DFT results

## Ca2CuSi3 (Fmmm)
DFT (r2SCAN) results
G-modulus: 58 GPa
Young's modulus: 138 GPa

## Y2Cd (I4/mmm)
DFT (r2SCAN) results
G-modulus: 29 GPa
Young's modulus: 74 GPa

## Nb$_2$PtTe$_6$ (C2/m)
r²SCAN+rVV10 results
G-modulus: 22 GPa
Young's modulus: 56 GPa

## NaSr7Cu8O16 (I4/mmm)
r²SCAN+U results
G-modulus: 67 GPa
Young's modulus: 168 GPa

## ZrNbNi$_6$ (Pmm2)
DFT (r2SCAN) results
G-modulus: 77 GPa
Young's modulus: 205 GPa

## ErPtGa (Pnma)
DFT (r2SCAN) results
G-modulus: 35 GPa
Young's modulus: 95 GPa

## Hf$_2$Se$_3$ (Cc)
DFT (r2SCAN) results
G-modulus: 47 GPa
Young's modulus: 116 GPa

## CoCd$_3$In$_8$Sn$_4$As$_{16}$ (I$\bar{4}$m2)
r²SCAN+rVV10 results
G-modulus: 28 GPa
Young's modulus: 72 GPa